| Compound | System | Theory | Remark | Result |
|---|---|---|---|---|
| substrate-free Hf₀.₅Zr₀.₅O₂ film with a thickness of 8 cation layers, cut parallel to the (011) plane of the polar Pca21 crystal | P ∥ c, Hf/Zr layer-ordered, ε = -1.5% biaxial, 1 OH⁻ on the +P face and 1 H⁺ on the −P face per 36 Å² | r²SCAN on r²SCAN+rVV10 geometries | not checked against measurements; the bare film is only metastable | H₂O uptake energy of the bare film, normalised to the number of charge pairs placed on its faces (negative if favourable) -3.107 eV |
| a free-standing (111) film of 3 cation layers cut from polar orthorhombic (Pca21) HfO2 | polar axis c, 1×2 cell, with 1 × (O²⁻ added on the positive face and O²⁻ taken off on the negative face) per 90 Å² cell | LDA on r²SCAN+rVV10 geometries | not checked against measurements | reaction energy ΔEr for placing charges on the bare slab's two surfaces (per pair, exothermic if negative) -0.212 eV; vacuum level difference between the polar faces (positive minus negative) 0.16 eV |